Within r2SCAN+rVV10, Bi₂AsSe(101̄1) (R3̄m, No. 166) is found to have a γ_surf of 0.26 J m⁻².
Within r2SCAN+U+rVV10, Cu₈V₇ReO₃₂ (copper vanadium rhenium oxide) (Cm, No. 8) (remark: the magnetic order is undecided) is found to have a largest atom-resolved magnetic moment of 0.68 Bohr magnetons, a saturation magnetisation μ_0M_s of 0.05 T and an energy of the lowest non-ferromagnetic order relative to the ferromagnetic state of 0.0 meV per magnetic atom.
Within G0W0 with spin-orbit coupling, silver orthosilicate (P4₂/n, No. 86) is found to have a calculated bandgap energy of 2.00 eV.
Within r2SCAN, the Li self-interstitial in Li₂MnN₂ (lithium manganese nitride) (Ibam, No. 72) is found to have a Li binding energy (one added atom) of -0.09 eV, a voltage for inserting one lithium atom of -0.09 V, a relaxation volume of one Li interstitial of 9.4 Å3 and a M_tot(host cell + one Li atom) − M_tot(host cell) of 1 Bohr magnetons.
moganite (silica) was studied in r2SCAN+rVV10, where its G-modulus equals 33 GPa and its Young modulus equals 75 GPa. Experiment gives SiO2 (amorphous) a Young's modulus of 73 GPa (bulk). Experiment gives SiO2 (amorphous, fused silica) a shear modulus of 31.4 GPa.
RbSr₂Nb₃O₁₀ (rubidium strontium niobium oxide) (P4/mbm, No. 127) was studied in r2SCAN, where its net spin moment equals 0.00 μ_B/atom.
The (512̄) surface plane of CuMgGaTe₃ (copper magnesium gallium telluride) (Cm, No. 8) was studied in r2SCAN+rVV10, where its γ_surf equals 0.47 J m⁻².
Ba₃Al₂Ge₃ (barium aluminum germanide) (Cmcm, No. 63) was studied in PBEsol, where its E_f equals -0.54 eV atom⁻¹.
φ-Al₁₀Mn₃ was studied in r2SCAN, where its average vacancy-set energy equals 1.21 eV.
Within r2SCAN, the (10-10) surface of Co2AlSi2 (P-3m1) (no spin) is found to have a γ_surf of 1.94 J m⁻².
CuSbSe(011) (Pnma, No. 62) was studied in r2SCAN+rVV10, where its γ_surf equals 0.52 J m⁻².
Within r2SCAN, the (110) surface plane of V-Os compound VOs (Pm3̄m, No. 221) is found to have a work function φ of 4.78 eV.
Within r2SCAN+U, Ca₃NiV₁₂O₃₂ (calcium nickel vanadium oxide) (C2/m, No. 12) is found to have a V/N of 12.9 Å3/atom.
In10SnS14 (Pm) was studied in r2SCAN, where its ρ_calc equals 4.78 g/cm³, its energy above the convex hull of competing phases equals 25 meV atom⁻¹ and its atomization energy per atom equals 3.45 eV atom⁻¹. In the lab, In5Sn0.5S7 (alloy, monoclinic) shows a density of 4.89 g/cm³.
Within r2SCAN+rVV10, the (001) surface of AgIn3As2S2 (P-4m2) (against: InP) is found to have an ionization potential (semilocal DFT) of 5.43 eV and an electron affinity (semilocal DFT) of 5.24 eV.
Within HSE06, SnZn₂SiP₄ (I4̄, No. 82) is found to have a calculated direct gap E_g^dir of 2.14 eV and a calculated band-gap energy (incl. SOC) of 1.90 eV.
Within r2SCAN, Nb₈Ni₂PdSb₄ (niobium nickel palladium antimonide) (I4̄2m, No. 121) is found to have a V/N of 18.1 Å3/atom.
Within optB86b-vdW, Ga₂MgSiN₄ (I4̄2m, No. 121) is found to have a net spin moment of 0.00 μ_B/atom.
VW₂MnB₄ (vanadium tungsten manganese boride) (Pmm2, No. 25) was studied in r2SCAN, where its largest atom-resolved magnetic moment equals 2.57 Bohr magnetons, its saturation magnetisation μ_0M_s equals 0.41 T, its magnitude of the spin polarization at the Fermi level equals 8 % and its energy of the lowest non-ferromagnetic order relative to the ferromagnetic state equals 6 meV per magnetic atom.
Within r2SCAN, protactinium dicarbide (I4/mmm, No. 139) is found to have a V/N of 13.3 Å3/atom.
Within r2SCAN+rVV10, Ca3Cu3Ga8 (Immm) is found to have a B_0 of 75 GPa.
The (111) surface of KNbN2 (Pbca) was studied in r2SCAN (remark: perhaps lowered by a distortion), where its γ_surf equals 1.53 J m⁻².
Within r2SCAN, Pd₃₂O (palladium oxide) (P4̄3m, No. 215) (nonmagnetic calculation) is found to have a ρ_calc of 11.59 g/cm³, an atomization energy per atom of 4.04 eV atom⁻¹ and a density of states at the Fermi level of 1.802 per eV per atom.
Within HSE06, PbTi₉O₂₀ (lead titanium oxide) (C2/m, No. 12) is found to have a calculated band-gap energy (incl. SOC) of 3.12 eV.